Simulation summary

| compound | space group | system | method | remark | result |
|---|---|---|---|---|---|
| hexagonal Laves phase Os₂Lu | - | averaged over orientations, single crystal with fully diffuse surfaces | r2SCAN + a Boltzmann size-effect model | not checked against measurements; its bulk resistivity comes from a calculation that missed its lab check; the mean free path is too short for Boltzmann transport to be reliable | thin-film resistivity at 295 K and 5 nm thickness 107 uOhm cm; thin-film resistivity at 295 K and 10 nm thickness 100 uOhm cm; thin-film resistivity at 295 K and 20 nm thickness 96.7 uOhm cm; thin-film resistivity at 295 K and 50 nm thickness 94.8 uOhm cm |
| Sm-type lithium | - | (11-20) top surface, current in that plane and perpendicular to [1-100], single crystal with fully diffuse surfaces | r2SCAN + a Boltzmann size-effect model | - | thin-film resistivity at 295 K and 5 nm thickness 20.0 uOhm cm; thin-film resistivity at 295 K and 10 nm thickness 14.4 uOhm cm; thin-film resistivity at 295 K and 20 nm thickness 11.5 uOhm cm |
| NaCl-type lutetium monosulfide | - | (110) top surface, current along [1-10], single crystal with fully diffuse surfaces | r2SCAN + a Boltzmann size-effect model | not checked against measurements; its bulk resistivity comes from a calculation that missed its lab check; the phonons aren't converged | thin-film resistivity at 295 K and 5 nm thickness 38.8 uOhm cm; thin-film resistivity at 295 K and 10 nm thickness 31.9 uOhm cm; thin-film resistivity at 295 K and 20 nm thickness 28.8 uOhm cm |
| C14 Os₂Sc | - | (0001) top surface, current along [11-20], single crystal with fully diffuse surfaces | r2SCAN + a Boltzmann size-effect model | not checked against measurements; its bulk resistivity comes from a calculation that missed its lab check; the mean free path is too short for Boltzmann transport to be reliable | thin-film resistivity at 295 K and 5 nm thickness 119 uOhm cm; thin-film resistivity at 295 K and 10 nm thickness 112 uOhm cm; thin-film resistivity at 295 K and 20 nm thickness 108 uOhm cm |
| IrZr | Cmcm | (110) top surface, current along [001], single crystal with fully diffuse surfaces | r2SCAN + a Boltzmann size-effect model | not checked against measurements; its bulk resistivity comes from a calculation that missed its lab check | thin-film resistivity at 295 K and 5 nm thickness 33.8 uOhm cm; thin-film resistivity at 295 K and 10 nm thickness 24.7 uOhm cm; thin-film resistivity at 295 K and 20 nm thickness 19.7 uOhm cm |
| beta-tungsten monoboride | - | (111) top surface, current along [10-1], single crystal with fully diffuse surfaces | r2SCAN + a Boltzmann size-effect model | not checked against measurements; its bulk resistivity comes from a calculation that missed its lab check | thin-film resistivity at 295 K and 5 nm thickness 20.0 uOhm cm; thin-film resistivity at 295 K and 10 nm thickness 16.8 uOhm cm; thin-film resistivity at 295 K and 20 nm thickness 15.2 uOhm cm |
| GaCu₂Sr | R-3m | (10-11) top surface, current along [-12-10], single crystal with fully diffuse surfaces | r2SCAN + a Boltzmann size-effect model | not checked against measurements; its bulk resistivity comes from a calculation that missed its lab check | thin-film resistivity at 295 K and 5 nm thickness 20.6 uOhm cm; thin-film resistivity at 295 K and 10 nm thickness 15.3 uOhm cm; thin-film resistivity at 295 K and 20 nm thickness 12.5 uOhm cm |
| BaAg5 | P6/mmm | (0001) top surface, current along [11-20], single crystal with fully diffuse surfaces | r2SCAN + a Boltzmann size-effect model | not checked against measurements; its bulk resistivity comes from a calculation that missed its lab check | thin-film resistivity at 295 K and 5 nm thickness 61.2 uOhm cm; thin-film resistivity at 295 K and 10 nm thickness 50.1 uOhm cm; thin-film resistivity at 295 K and 20 nm thickness 43.9 uOhm cm |
| AlAu | P2₁/m | (010) top surface, current in that plane and perpendicular to [100], single crystal with fully diffuse surfaces | r2SCAN + a Boltzmann size-effect model | not checked against measurements; its bulk resistivity comes from a calculation that missed its lab check | thin-film resistivity at 295 K and 5 nm thickness 15.0 uOhm cm; thin-film resistivity at 295 K and 10 nm thickness 11.6 uOhm cm; thin-film resistivity at 295 K and 20 nm thickness 9.79 uOhm cm |
| α-titanium aluminum carbide 312 | - | (0001) top surface, current along [11-20], single crystal with fully diffuse surfaces | r2SCAN + a Boltzmann size-effect model | not checked against measurements; its bulk resistivity comes from a calculation that missed its lab check | thin-film resistivity at 295 K and 5 nm thickness 17.5 uOhm cm; thin-film resistivity at 295 K and 10 nm thickness 14.8 uOhm cm; thin-film resistivity at 295 K and 20 nm thickness 13.4 uOhm cm |
| Ru₂YSi₂ | I4/mmm | (110) top surface, current in that plane and perpendicular to [1-11], single crystal with fully diffuse surfaces | r2SCAN + a Boltzmann size-effect model | not checked against measurements; its bulk resistivity comes from a calculation that missed its lab check | thin-film resistivity at 295 K and 5 nm thickness 25.3 uOhm cm; thin-film resistivity at 295 K and 10 nm thickness 20.9 uOhm cm; thin-film resistivity at 295 K and 20 nm thickness 18.6 uOhm cm |
| tetragonal zirconium trialuminide | - | (101) top surface, current along [010], single crystal with fully diffuse surfaces, D023 structure | r2SCAN + a Boltzmann size-effect model | not checked against measurements; its bulk resistivity comes from a calculation that missed its lab check | thin-film resistivity at 295 K and 5 nm thickness 23.3 uOhm cm; thin-film resistivity at 295 K and 10 nm thickness 16.4 uOhm cm; thin-film resistivity at 295 K and 20 nm thickness 12.5 uOhm cm |
| AlB2-type MgB2 | P6/mmm | (0001) top surface, current in that plane and perpendicular to [11-20], single crystal with fully diffuse surfaces | r2SCAN + a Boltzmann size-effect model | not checked against measurements; its bulk resistivity comes from a calculation that missed its lab check | thin-film resistivity at 295 K and 5 nm thickness 14.9 uOhm cm; thin-film resistivity at 295 K and 10 nm thickness 11.4 uOhm cm; thin-film resistivity at 295 K and 20 nm thickness 9.10 uOhm cm |
| B2 BeRh | - | (001) top surface, current along [100], single crystal with fully diffuse surfaces | r2SCAN + a Boltzmann size-effect model | not checked against measurements; its bulk resistivity comes from a calculation that missed its lab check | thin-film resistivity at 295 K and 5 nm thickness 11.0 uOhm cm; thin-film resistivity at 295 K and 10 nm thickness 8.51 uOhm cm; thin-film resistivity at 295 K and 20 nm thickness 7.19 uOhm cm |
| CsCl-type AuMg | - | (110) top surface, current in that plane and perpendicular to [001], single crystal with fully diffuse surfaces | r2SCAN + a Boltzmann size-effect model | not checked against measurements; its bulk resistivity comes from a calculation that missed its lab check | thin-film resistivity at 295 K and 5 nm thickness 15.3 uOhm cm; thin-film resistivity at 295 K and 10 nm thickness 10.7 uOhm cm; thin-film resistivity at 295 K and 20 nm thickness 8.14 uOhm cm |
| C40 tantalum disilicide | P6₂22 | (11-20) top surface, current in that plane and perpendicular to [0001], single crystal with fully diffuse surfaces | r2SCAN + a Boltzmann size-effect model | not checked against measurements; its bulk resistivity comes from a calculation that missed its lab check | thin-film resistivity at 295 K and 5 nm thickness 61.8 uOhm cm; thin-film resistivity at 295 K and 10 nm thickness 48.8 uOhm cm; thin-film resistivity at 295 K and 20 nm thickness 42.6 uOhm cm |
| rock-salt ZrN | Fm-3m | averaged over orientations, single crystal with fully diffuse surfaces | r2SCAN + a Boltzmann size-effect model | not checked against measurements; its bulk resistivity comes from a calculation that missed its lab check; the phonons aren't converged | thin-film resistivity at 295 K and 5 nm thickness 20.6 uOhm cm; thin-film resistivity at 295 K and 10 nm thickness 17.3 uOhm cm; thin-film resistivity at 295 K and 20 nm thickness 15.6 uOhm cm; thin-film resistivity at 295 K and 50 nm thickness 14.7 uOhm cm |
| hcp magnesium | P6₃/mmc | averaged over orientations, single crystal with fully diffuse surfaces | PBEsol + a Boltzmann size-effect model | - | thin-film resistivity at 295 K and 5 nm thickness 11.9 uOhm cm; thin-film resistivity at 295 K and 10 nm thickness 8.15 uOhm cm; thin-film resistivity at 295 K and 20 nm thickness 6.02 uOhm cm; thin-film resistivity at 295 K and 50 nm thickness 4.62 uOhm cm |
| Ni₂YSi₂ | I4/mmm | (001) top surface, current in that plane and perpendicular to [100], single crystal with fully diffuse surfaces | r2SCAN + a Boltzmann size-effect model | not checked against measurements; its bulk resistivity comes from a calculation that missed its lab check | thin-film resistivity at 295 K and 5 nm thickness 32.7 uOhm cm; thin-film resistivity at 295 K and 10 nm thickness 27.3 uOhm cm; thin-film resistivity at 295 K and 20 nm thickness 24.2 uOhm cm |
| CaCo2Si2 | I4/mmm | (111) top surface, current along [1-10], single crystal with fully diffuse surfaces | r2SCAN + a Boltzmann size-effect model | not checked against measurements; its bulk resistivity comes from a calculation that missed its lab check | thin-film resistivity at 295 K and 5 nm thickness 28.4 uOhm cm; thin-film resistivity at 295 K and 10 nm thickness 21.5 uOhm cm; thin-film resistivity at 295 K and 20 nm thickness 17.7 uOhm cm |
| half-Heusler NiMgSb | - | (111) top surface, current in that plane and perpendicular to [10-1], single crystal with fully diffuse surfaces | r2SCAN + a Boltzmann size-effect model | not checked against measurements; its bulk resistivity comes from a calculation that missed its lab check | thin-film resistivity at 295 K and 5 nm thickness 20.9 uOhm cm; thin-film resistivity at 295 K and 10 nm thickness 14.6 uOhm cm; thin-film resistivity at 295 K and 20 nm thickness 11.3 uOhm cm |
| ordered Mg₀.₅Cd₀.₅Ag | Fm-3m | averaged over orientations, single crystal with fully diffuse surfaces | RPBE + a Boltzmann size-effect model | not checked against measurements; its bulk resistivity comes from a calculation that missed its lab check | thin-film resistivity at 295 K and 5 nm thickness 14.0 uOhm cm; thin-film resistivity at 295 K and 10 nm thickness 9.91 uOhm cm; thin-film resistivity at 295 K and 20 nm thickness 7.62 uOhm cm; thin-film resistivity at 295 K and 50 nm thickness 6.17 uOhm cm |
| Ni₄YSi | Cmmm | (011) top surface, current along [100], single crystal with fully diffuse surfaces, with the a axis shorter than b | r2SCAN + a Boltzmann size-effect model | not checked against measurements; its bulk resistivity comes from a calculation that missed its lab check | thin-film resistivity at 295 K and 5 nm thickness 36.3 uOhm cm; thin-film resistivity at 295 K and 10 nm thickness 27.7 uOhm cm; thin-film resistivity at 295 K and 20 nm thickness 23.2 uOhm cm |
| Ni₂CaSi₂ | I4/mmm | (101) top surface, current along [010], single crystal with fully diffuse surfaces | r2SCAN + a Boltzmann size-effect model | not checked against measurements; its bulk resistivity comes from a calculation that missed its lab check | thin-film resistivity at 295 K and 5 nm thickness 23.0 uOhm cm; thin-film resistivity at 295 K and 10 nm thickness 18.3 uOhm cm; thin-film resistivity at 295 K and 20 nm thickness 15.8 uOhm cm |